Computed values

crystal & method & remark & segregation energy from the same defect in bulk CoSi2 (negative if bound) [eV] \\
\hline
diffusion of the pair of substitutional P and a vacancy on Si sites along the Σ5 (310)[001] symmetric tilt grain boundary in fluorite CoSi2 & PBEsol & not checked against measurements & -1.74 \\